crystal	space group	case	method	result
Nb₁₂VO₁₂	Im3̄m	double counting: following, bands: pbesol, kelvin: 600	PBEsol+DMFT at 600 K, paramagnetic	energy gap from paramagnetic DMFT 0.0 eV; mass renormalisation factor within DMFT 1.13; Sommerfeld coefficient γ per formula unit from DMFT 31.3 mJ/(mol K²); DMFT local moment m_loc on long timescales 0.10 μ_B; instantaneous local moment from dynamical mean-field theory 1.66 μ_B
Ti₂Co₆NiSi₃	P3̄m1	double counting: fixed, bands: pbesol, kelvin: 600	PBEsol+DMFT at 600 K with a fixed double counting, paramagnetic	energy gap from paramagnetic DMFT 0.0 eV; mass renormalisation factor within DMFT 1.73; Sommerfeld coefficient γ per formula unit from DMFT 85.3 mJ/(mol K²); DMFT long-time local moment along one axis in the paramagnetic state, maximum over sites 0.40 μ_B; largest single-axis instantaneous local moment from dynamical mean-field theory 1.43 μ_B
Nb₆Mn₆BeGeSi₂As₂	P3	double counting: fixed, bands: r2scan, kelvin: 600	r2SCAN+DMFT at 600 K with a fixed double counting, paramagnetic	energy gap from paramagnetic DMFT 0.0 eV; DMFT long-time local moment along one axis in the paramagnetic state, maximum over sites 1.03 μ_B; largest single-axis instantaneous local moment from dynamical mean-field theory 2.26 μ_B
Ta₂VFe₄Al	P4/mmm	double counting: fixed, bands: r2scan, kelvin: 600	r2SCAN+DMFT at 600 K with a fixed double counting, paramagnetic	energy gap from paramagnetic DMFT 0.0 eV; DMFT long-time local moment along one axis in the paramagnetic state, maximum over sites 0.47 μ_B; largest single-axis instantaneous local moment from dynamical mean-field theory 1.88 μ_B
MoMn₃Ga₂C₂	P3m1	double counting: fixed, bands: r2scan, kelvin: 600	r2SCAN+DMFT at 600 K with a fixed double counting, paramagnetic	energy gap from paramagnetic DMFT 0.0 eV; DMFT long-time local moment along one axis in the paramagnetic state, maximum over sites 1.74 μ_B; largest single-axis instantaneous local moment from dynamical mean-field theory 2.50 μ_B
Ca₂MnAl₃	R3̄m	double counting: fixed, bands: pbesol, kelvin: 600	PBEsol+DMFT at 600 K with a fixed double counting, paramagnetic	energy gap from paramagnetic DMFT 0.0 eV; DMFT long-time local moment along one axis in the paramagnetic state, maximum over sites 3.34 μ_B; largest single-axis instantaneous local moment from dynamical mean-field theory 3.51 μ_B
Sc₂Nb₃Mn₉Al	Imma	double counting: fixed, bands: r2scan, kelvin: 600	r2SCAN+DMFT at 600 K with a fixed double counting, paramagnetic	energy gap from paramagnetic DMFT 0.0 eV; mass renormalisation factor within DMFT 1.43; DMFT long-time local moment along one axis in the paramagnetic state, maximum over sites 0.47 μ_B; largest single-axis instantaneous local moment from dynamical mean-field theory 2.02 μ_B
TiNb₃Fe₄Al₁₆	P4/mmm	double counting: fixed, bands: pbesol, kelvin: 600	PBEsol+DMFT at 600 K with a fixed double counting, paramagnetic	energy gap from paramagnetic DMFT 0.0 eV; mass renormalisation factor within DMFT 1.65; Sommerfeld coefficient γ per formula unit from DMFT 88.8 mJ/(mol K²); DMFT long-time local moment along one axis in the paramagnetic state, maximum over sites 0.77 μ_B; largest single-axis instantaneous local moment from dynamical mean-field theory 1.77 μ_B
Ni₂RhIn₃	Cmmm	double counting: fixed, bands: r2scan, kelvin: 600	r2SCAN+DMFT at 600 K with a fixed double counting, paramagnetic	energy gap from paramagnetic DMFT 0.0 eV; mass renormalisation factor within DMFT 1.22; Sommerfeld coefficient γ per formula unit from DMFT 6.8 mJ/(mol K²); DMFT long-time local moment along one axis in the paramagnetic state, maximum over sites 0.06 μ_B; largest single-axis instantaneous local moment from dynamical mean-field theory 1.15 μ_B
Cr₃Sb	Pm3̄n	double counting: fixed, bands: pbesol, kelvin: 600	PBEsol+DMFT at 600 K with a fixed double counting, paramagnetic	energy gap from paramagnetic DMFT 0.0 eV; DMFT local moment m_loc on long timescales 4.22 μ_B; instantaneous local moment from dynamical mean-field theory 4.32 μ_B
MnZn2As2	Ibam	-	r2SCAN+DMFT at 600 K with a fixed double counting, paramagnetic	energy gap from paramagnetic DMFT 0.0 eV; largest single-axis instantaneous local moment from dynamical mean-field theory 4.15 μ_B; DMFT long-time local moment along one axis in the paramagnetic state, maximum over sites 4.07 μ_B
ZnVN₂	Pna2₁	double counting: fixed, bands: pbesol, kelvin: 600	PBEsol+DMFT at 600 K with a fixed double counting, paramagnetic	energy gap from paramagnetic DMFT 0.0 eV; mass renormalisation factor within DMFT 1.90; Sommerfeld coefficient γ per formula unit from DMFT 25.2 mJ/(mol K²); DMFT long-time local moment along one axis in the paramagnetic state, maximum over sites 0.70 μ_B; largest single-axis instantaneous local moment from dynamical mean-field theory 1.74 μ_B
Nb₂Mn₄Al₃C₃	Cmcm	double counting: fixed, bands: r2scan, kelvin: 600	r2SCAN+DMFT at 600 K with a fixed double counting, paramagnetic	energy gap from paramagnetic DMFT 0.0 eV; DMFT long-time local moment along one axis in the paramagnetic state, maximum over sites 0.54 μ_B; largest single-axis instantaneous local moment from dynamical mean-field theory 2.01 μ_B
1T-vanadium disulfide	-	-	PBEsol+DMFT at 600 K with a fixed double counting, paramagnetic	energy gap from paramagnetic DMFT 0.0 eV; mass renormalisation factor within DMFT 1.50; Sommerfeld coefficient γ per formula unit from DMFT 10.5 mJ/(mol K²); largest single-axis instantaneous local moment from dynamical mean-field theory 1.85 μ_B; DMFT long-time local moment along one axis in the paramagnetic state, maximum over sites 0.50 μ_B
YFe₂GaC	Cmcm	double counting: fixed, bands: pbesol, kelvin: 600	PBEsol+DMFT at 600 K with a fixed double counting, paramagnetic	energy gap from paramagnetic DMFT 0.0 eV; mass renormalisation factor within DMFT 2.61; Sommerfeld coefficient γ per formula unit from DMFT 57.1 mJ/(mol K²); DMFT long-time local moment along one axis in the paramagnetic state, maximum over sites 0.97 μ_B; largest single-axis instantaneous local moment from dynamical mean-field theory 1.97 μ_B
BaFeO₂	P3₁21	u: 4.9, double counting: following, bands: pbesol, kelvin: 600	PBEsol+DMFT at 600 K with U = 4.9 eV, paramagnetic	energy gap from paramagnetic DMFT 0.8 eV; DMFT long-time local moment along one axis in the paramagnetic state, maximum over sites 3.72 μ_B; largest single-axis instantaneous local moment from dynamical mean-field theory 3.76 μ_B
Fe4In4Th8As3PO20	P4mm	double counting: following, bands: r2scan, kelvin: 600	r2SCAN+DMFT at 600 K, paramagnetic	energy gap from paramagnetic DMFT 0.0 eV; DMFT local moment m_loc on long timescales 2.00 μ_B; instantaneous local moment from dynamical mean-field theory 2.55 μ_B
V₂Pd₅Cu	Cmmm	double counting: fixed, bands: pbesol, kelvin: 600	PBEsol+DMFT at 600 K with a fixed double counting, paramagnetic	energy gap from paramagnetic DMFT 0.0 eV; mass renormalisation factor within DMFT 2.01; Sommerfeld coefficient γ per formula unit from DMFT 35.5 mJ/(mol K²); DMFT long-time local moment along one axis in the paramagnetic state, maximum over sites 1.38 μ_B; largest single-axis instantaneous local moment from dynamical mean-field theory 2.33 μ_B
CoPd₅Si₂	P1̄	-	r2SCAN+DMFT at 600 K with a fixed double counting, paramagnetic	energy gap from paramagnetic DMFT 0.0 eV; largest single-axis instantaneous local moment from dynamical mean-field theory 1.52 μ_B; DMFT long-time local moment along one axis in the paramagnetic state, maximum over sites 0.79 μ_B
Ba₅Fe₈Co₂As₁₀	I4/m	double counting: fixed, bands: r2scan, kelvin: 600	r2SCAN+DMFT at 600 K with a fixed double counting, paramagnetic	energy gap from paramagnetic DMFT 0.0 eV; DMFT long-time local moment along one axis in the paramagnetic state, maximum over sites 1.02 μ_B; largest single-axis instantaneous local moment from dynamical mean-field theory 2.14 μ_B
Heusler Co₂ZrAl	-	double counting: fixed, bands: pbesol, kelvin: 600	PBEsol+DMFT at 600 K with a fixed double counting, paramagnetic	energy gap from paramagnetic DMFT 0.0 eV; mass renormalisation factor within DMFT 1.82; Sommerfeld coefficient γ per formula unit from DMFT 24.8 mJ/(mol K²); DMFT long-time local moment along one axis in the paramagnetic state, maximum over sites 0.42 μ_B; largest single-axis instantaneous local moment from dynamical mean-field theory 1.45 μ_B
ZrTiFe₄	F4̄3m	double counting: fixed, bands: pbesol, kelvin: 600	PBEsol+DMFT at 600 K with a fixed double counting, paramagnetic	energy gap from paramagnetic DMFT 0.0 eV; mass renormalisation factor within DMFT 2.05; Sommerfeld coefficient γ per formula unit from DMFT 64.0 mJ/(mol K²); DMFT long-time local moment along one axis in the paramagnetic state, maximum over sites 0.90 μ_B; largest single-axis instantaneous local moment from dynamical mean-field theory 2.02 μ_B
Fe₇Al₈	P4/mmm	double counting: fixed, bands: r2scan, kelvin: 600	r2SCAN+DMFT at 600 K with a fixed double counting, paramagnetic	energy gap from paramagnetic DMFT 0.0 eV
Mn₂NbSn	Fm3̄m	double counting: fixed, bands: r2scan, kelvin: 600	r2SCAN+DMFT at 600 K with a fixed double counting, paramagnetic	energy gap from paramagnetic DMFT 0.0 eV; DMFT long-time local moment along one axis in the paramagnetic state, maximum over sites 1.01 μ_B; largest single-axis instantaneous local moment from dynamical mean-field theory 2.24 μ_B